Compound & Space group & System & Functional & Remark & Result \\
\hline
α-quartz SiO₂ & P3₂21, no. 154 & oxygen divacancy, net spin 0 μB at charge +2 and 1 μB at charge +1 & hybrid DFT (HSE06) & one charge is never the lowest (negative U); an unsure charge correction; such energies were too low in their lab check & vertical emission energy for radiative electron capture at charge state +2 2.46 eV; vertical photoionization energy for electron emission from charge state +1 5.89 eV; Eem^vert (h⁺ capture, initial q = +1) 1.93 eV; optical ionization energy (vertical) for hole detrapping from charge +2 5.37 eV \\
reaction SiCl₂I₂* → SiClI₂* + Cl* on Si-terminated ZrSi₂(021) (axes c < a < b) & - & - & rev-vdW-DF2 & this method missed its lab check; the path may rise further; only an estimate, as no saddle converged & activation barrier relative to the adsorbed reactant 0.15 eV; transition-state energy referenced to the vapor-phase reactant -0.62 eV \\
hydroxylated (1̄11) surface of monoclinic HfO₂ with 2.3 terminal and 2.3 bridging OH groups per nm² & - & B atom (bonded to 3 H, and to O of the surface) of intact adsorbed BH3, coverage 0.76 per nm² & r2SCAN on r2SCAN+rVV10 geometries & - & Bader effective charge of boron in the ground state 1.92 e; final-state partial charge on B from Bader analysis, including the charge of the core hole 0.43 e; increase in the adsorbate's Bader electron population with the core hole (an overestimate of the charge transfer) 0.49 \\
oxidative addition of HF to Rh(C₂H₄)₂(acac) in the gas phase, giving RhH(C₂H₄)₂(acac)F & - & acac: acetylacetonate & ωB97M-V//ωB97X-D3(BJ) & - & Eckart-barrier tunneling enhancement factor at the highest saddle point at 100 °C 2.2; Eckart-barrier tunneling enhancement factor at the highest saddle point at 200 °C 1.6; Eckart-barrier tunneling enhancement factor at the highest saddle point at 300 °C 1.4; Eckart-barrier tunneling enhancement factor at the highest saddle point at 400 °C 1.2 \\
amorphous oxide of Ga and Zn in the atomic ratio 1:1 & - & O atom (bonded to 1 Ga and 2 Zn; 3.31 Å from the defect) at an O vacancy (charge 0; the missing O was bonded to 4 Zn; nearest metals Zn at 1.8 Å, Zn at 1.8 Å, Zn at 1.9 Å, Zn at 3.0 Å and Ga at 3.3 Å) & HSE06 on r2SCAN geometries & such values missed their lab check; a learned potential made the glass; the sign means little, as η is near 1 & oxygen-17 quadrupolar coupling C_Q -3.73 MHz \\
wurtzite GaN & - & complex formed by manganese substituting for gallium and a missing gallium atom, charge +2, spin 5/2, about Cs symmetry, nucleus: Ga with 4 N at 1.93 to 1.94 Å, 5.57 Å from the atom with the most spin, mean of 2 alike & DD-PBE0 on HSE06 geometries & a state with opposed spins is lower; the ground state is unsure & e²qQ/h for ⁶⁹Ga 11.7 MHz; Voronoi spin population of the atom -0.004 electrons \\
amorphous phase of In-Ga-Zn-O with 10:1:1 cation stoichiometry & - & O atom (bonded to 2 In, 1 Ga and 1 Zn; 3.15 Å from the defect) at interstitial H (charge +1; as a hydroxyl; nearest metals Zn at 2.5 Å, In at 2.8 Å, In at 2.9 Å, In at 2.9 Å and In at 3.0 Å) & DFT (r2SCAN) & such values missed their lab check; a learned potential made the glass & oxygen-17 quadrupolar coupling C_Q -2.25 MHz; electric-field-gradient (EFG) asymmetry η 0.85 \\
Rh atom inserted into amorphous LaAlO₃ & - & charge +1, Fermi level at mid-gap, mean over cells' lowest sites & r2SCAN+rVV10 on r2SCAN geometries & not checked against measurements; a learned potential made the glass & solution energy with bulk rhodium as the reference state 1.73 eV; E_sol (ref. free Rh atom) -4.06 eV \\
clean MgO(100) surface & - & C atom (bonded to 3 H and C; one of 8 alike) of intact adsorbed Ti(OiPr)4, coverage 0.57 per nm² & HSE06 ΔSCF on r2SCAN+rVV10 geometries & its lab check passed, but had no case like this & C 1s BE (vs. E_vac of the adsorbate-free surface, one-point calibration to experiment) 289.43 eV \\
an antiparallel bilayer of CdI2-type ZnBr2 sliding from AbC AcB to AbC BaC stacking & - & sites lettered from the bottom, anions in capitals & DFT (LDA) & the same calculation in r2SCAN+rVV10 missed its lab check & width of a shear stacking boundary according to the Frenkel-Kontorova model 3.42 nm \\
reaction Ti(N(CH3)2)2Cl2* → Ti(N(CH3)2)2Cl* + Cl* on Al-terminated γ-TiAl(110) precovered with 3.7 N(CH3)2 per nm² & - & 1.37 nm² cell & r2SCAN+rVV10//rev-vdW-DF2 & the same calculation in rev-vdW-DF2 missed its lab check on clean surfaces' barriers; the energy of spin polarization is rev-vdW-DF2's; the program warned about an electronic state; the layer rearranges into a higher form than its reference, and a lower one may exist; the slab's lower magnetic state isn't used; it binds differently on the clean surface & ETS(covered) − ETS(clean), both relative to the gas phase 2.40 eV \\
amorphous oxide of Ga and Zn in the atomic ratio 2:1 & - & O atom (bonded to 1 Ga and 3 Zn; 2.80 Å from the defect) at an O vacancy holding one H (charge +1; as H on metal; the missing O was bonded to 2 Ga and 2 Zn; nearest metals Ga at 2.2 Å, Zn at 2.4 Å, Ga at 2.4 Å, Zn at 2.6 Å and Ga at 3.5 Å) & DFT (r2SCAN) & such values missed their lab check; a learned potential made the glass & oxygen-17 quadrupolar coupling C_Q -2.25 MHz; electric-field-gradient (EFG) asymmetry η 0.71 \\
Si substituting for Al at the Σ5 (310)[001] symmetric tilt grain boundary in θ-CuAl2 & - & 2.2 solute atoms per nm² & r2SCAN + Landauer transport & this method missed its lab check on pure metals' clean boundaries; may include another fault beside the boundary; may not be converged & additional specific resistance due to the solute 0.063 fΩ m²; specific resistance 0.565 fΩ m²; mean electron reflection probability 34.4 %; Landauer–Büttiker conductance per unit area 0.6075 ×10¹⁵ S/m² \\
RuSi & Pm3̄m, no. 221 & yttrium diffusion via vacancies, on Si's site, paired with a vacancy of Si & RPBE on r2SCAN geometries & not checked against measurements & solute–vacancy binding energy (positive = attractive) 0.07 eV \\
polar o-phase (Pca21) Hf₀.₅Zr₀.₅O₂ (001) film with 6 layers of metal ions and vacuum on both sides & - & polar axis c, Hf and Zr in alternate planes, with 2 NH3 taken up on each face per 26 Å² cell, faces named by its polarization as cut & HSE06 on r2SCAN+rVV10 geometries & not checked against measurements; the lowest empty level may be a vacuum state; the film left that phase as it relaxed, and what it became depends on the search; sensitive to the arrangement of H; the k-mesh can miss a band edge & electron affinity (EA) on the face with negative polarisation charge 0.59 eV; calculated band gap (counting any surface states) 4.43 eV \\
HF₂⁻-mediated Si–O bond breaking with NH₄⁺ participation in the SiO₂ model compound Si(OSiH₃)₃-OSiH₃ in water & - & 3 further explicit waters, etchant at 1 mol/L, its parts already together, associative path & ωB97M-V/SMD//B3LYP-D4 & this method missed its lab check & Eel(reactant complex) − Eel(separated reactants) -35.2 kJ mol⁻¹; electronic energy of TS1 (Si–F bond formation) relative to the isolated reactants -25.3 kJ mol⁻¹; Eel(adduct intermediate) − Eel(separated reactants) -41.7 kJ mol⁻¹; ΔEel(TS2, Si–O cleavage + 2 H transfers) vs. separated reactants -14.7 kJ mol⁻¹; E_elec(PC) rel. to isolated reactants -71.4 kJ mol⁻¹ \\